Computed values

| compound | case | functional | remark | result |
|---|---|---|---|---|
| amorphous indium gallium zinc oxide with an atomic ratio of In:Ga:Zn = 1:1:4 | O atom (neighbours Ga at 1.85 Å (which has 3 O), Ga at 1.90 Å (4 O), In at 2.14 Å (5 O); 2.93 Å from the defect) at an O vacancy holding one H (charge -1; as H on metal; the missing O was bonded to 1 Ga and 3 Zn; nearest metals Ga at 1.7 Å, Zn at 2.0 Å, Zn at 2.5 Å, Zn at 2.6 Å and Zn at 3.3 Å) | HSE06 on r²SCAN geometries | such values missed their lab check; a learned potential made the glass; it may ionize in a larger cell; metals trap two of the electrons, and in HSE06 such forms are almost never as stable as charge +1; includes a lasting rearrangement of the glass | quadrupole coupling C_Q of ¹⁷O 5.32 MHz; field-gradient asymmetry η 0.40 |
| amorphous indium gallium zinc oxide with an atomic ratio of In:Ga:Zn = 2:1:1 | O atom (bonded to 2 In and 1 Ga; to 2 In, 1 Ga and 1 Zn without the defect; 1.36 Å from the defect) at interstitial H (charge -1; as a hydroxyl; nearest metals Zn at 2.1 Å, Zn at 2.3 Å, Ga at 2.3 Å, In at 2.7 Å and In at 3.0 Å) | HSE06 on r²SCAN geometries | such values missed their lab check; a learned potential made the glass; it may ionize in a larger cell; metals trap two of the electrons, and in HSE06 such forms are almost never as stable as charge +1 | quadrupole coupling C_Q of ¹⁷O -2.39 MHz |
| amorphous indium gallium zinc oxide with an atomic ratio of In:Ga:Zn = 2:1:2 | O atom (bonded to 2 In and 2 Zn at 1.96 to 2.25 Å), defect-free, quenched sample 1 | r²SCAN with semicore states | such values missed their lab check; a learned potential made the glass | quadrupole coupling C_Q of ¹⁷O -2.79 MHz |
| amorphous InGaZnO4 of low density (4.75 g/cm³) | O atom (bonded to 2 In and 1 Zn; 3.36 Å from the defect) at an O vacancy holding one H (charge +1; as H on metal; the missing O was bonded to 2 In and 1 Ga; nearest metals Ga at 1.7 Å, In at 2.1 Å, Zn at 3.3 Å, In at 3.4 Å and In at 3.6 Å) | HSE06 on r²SCAN geometries | such values missed their lab check; a learned potential made the glass; includes a lasting rearrangement of the glass | quadrupole coupling C_Q of ¹⁷O -4.98 MHz |
| amorphous indium gallium zinc oxide with an atomic ratio of In:Ga:Zn = 1:1:2 | O atom (bonded to 2 In, 1 Ga and 1 Zn at 1.78 to 2.31 Å), defect-free, quenched sample 6 | r²SCAN | such values missed their lab check; a learned potential made the glass | quadrupole coupling C_Q of ¹⁷O -3.38 MHz; field-gradient asymmetry η 0.13 |
| amorphous indium gallium zinc oxide with an atomic ratio of In:Ga:Zn = 3:1:2 | O atom (bonded to 3 In; to 3 In and 1 Zn without the defect; 2.46 Å from the defect) at an O vacancy holding one H (charge -1; as H on metal; the missing O was bonded to 2 In and 1 Ga; nearest metals Ga at 1.8 Å, In at 2.2 Å, In at 2.4 Å, Ga at 3.4 Å and Zn at 3.5 Å) | LAK on r²SCAN geometries | such values missed their lab check; a learned potential made the glass; it may ionize in a larger cell; metals trap two of the electrons, and in HSE06 such forms are almost never as stable as charge +1 | quadrupole coupling C_Q of ¹⁷O 3.51 MHz |
| amorphous In-Ga-Zn oxide (In:Ga:Zn = 1:3:2) | O atom (bonded to 1 In and 2 Ga at 1.85 to 2.15 Å), defect-free, quenched sample 3 | r²SCAN with semicore states | such values missed their lab check; a learned potential made the glass | quadrupole coupling C_Q of ¹⁷O 4.47 MHz |
| amorphous In-Zn oxide (In:Zn = 5:1) | O atom (bonded to 4 In; 3.72 Å from the defect) at interstitial H (charge +1; as a hydroxyl; nearest metals In at 2.6 Å, In at 2.7 Å, In at 2.7 Å, In at 2.8 Å and In at 3.0 Å) | r²SCAN | such values missed their lab check; a learned potential made the glass | quadrupole coupling C_Q of ¹⁷O -1.21 MHz; field-gradient asymmetry η 0.63 |
| non-crystalline In-Ga oxide of metal composition In:Ga = 3:1 | O atom (bonded to 3 In; 1.88 Å from the defect) at interstitial H (charge +1; as a hydroxyl; nearest metals Ga at 2.4 Å, In at 2.5 Å, Ga at 2.5 Å, In at 2.6 Å and In at 3.3 Å) | r²SCAN | such values missed their lab check; a learned potential made the glass | quadrupole coupling C_Q of ¹⁷O 3.95 MHz; field-gradient asymmetry η 0.74 |
| non-crystalline In-Ga oxide of metal composition In:Ga = 1:1 | O atom (bonded to 2 In and 2 Ga; 3.95 Å from the defect) at an O vacancy (charge +2; the missing O was bonded to 1 In and 2 Ga; nearest metals In at 2.1 Å, Ga at 2.2 Å, Ga at 2.3 Å, Ga at 2.7 Å and Ga at 3.2 Å) | LAK on r²SCAN geometries | such values missed their lab check; a learned potential made the glass; includes a lasting rearrangement of the glass | quadrupole coupling C_Q of ¹⁷O -3.41 MHz |
| non-crystalline Ga-Zn oxide of metal composition Ga:Zn = 1:1 | O atom (bonded to 1 Ga and 2 Zn at 1.84 to 2.03 Å), defect-free, quenched sample 1 | r²SCAN with semicore states | such values missed their lab check; a learned potential made the glass | quadrupole coupling C_Q of ¹⁷O 3.69 MHz |
| non-crystalline In-Zn oxide of metal composition In:Zn = 1:1 | O atom (bonded to 3 In and 1 Zn; 3.70 Å from the defect) at interstitial H (charge +1; as a hydroxyl; nearest metals In at 2.6 Å, In at 2.6 Å, In at 2.7 Å, In at 2.8 Å and In at 2.8 Å) | LAK on r²SCAN geometries | such values missed their lab check; a learned potential made the glass; includes a lasting rearrangement of the glass | quadrupole coupling C_Q of ¹⁷O 1.55 MHz |
| amorphous indium gallium zinc oxide with an atomic ratio of In:Ga:Zn = 10:1:1 | O atom (bonded to 4 In; to 3 In without the defect; 2.41 Å from the defect) at interstitial H (charge -1; as H on metal; nearest metals In at 1.9 Å, In at 2.2 Å, In at 2.6 Å, In at 3.2 Å and In at 3.3 Å) | r²SCAN | such values missed their lab check; a learned potential made the glass; usually not the lowest form at this charge | quadrupole coupling C_Q of ¹⁷O 2.29 MHz; field-gradient asymmetry η 0.29 |
| amorphous indium gallium zinc oxide with an atomic ratio of In:Ga:Zn = 4:2:3 | O atom (neighbours Ga at 1.83 Å (which has 4 O), Ga at 1.93 Å (4 O), In at 2.20 Å (5 O); 3.68 Å from the defect) at interstitial H (charge -1; as H on metal; nearest metals Ga at 1.8 Å, In at 1.8 Å, Zn at 2.5 Å, In at 2.8 Å and Ga at 2.8 Å) | LAK on r²SCAN geometries | such values missed their lab check; a learned potential made the glass; usually not the lowest form at this charge | quadrupole coupling C_Q of ¹⁷O 4.79 MHz; field-gradient asymmetry η 0.39 |
| amorphous In-Ga-Zn oxide (In:Ga:Zn = 4:1:1) | O atom (bonded to 2 In and 1 Zn at 1.91 to 2.11 Å), defect-free, quenched sample 2 | LAK on r²SCAN geometries | such values missed their lab check; a learned potential made the glass | quadrupole coupling C_Q of ¹⁷O 5.29 MHz |
| non-crystalline In-Zn oxide of metal composition In:Zn = 1:3 | O atom (bonded to 5 Zn; 2.83 Å from the defect) at an O vacancy holding one H (charge -1; as H on metal; the missing O was bonded to 1 In and 3 Zn; nearest metals Zn at 1.9 Å, Zn at 2.0 Å, Zn at 2.1 Å, In at 2.1 Å and Zn at 3.0 Å) | HSE06 on r²SCAN geometries | such values missed their lab check; a learned potential made the glass; it may ionize in a larger cell; metals trap two of the electrons, and in HSE06 such forms are almost never as stable as charge +1 | quadrupole coupling C_Q of ¹⁷O -3.20 MHz |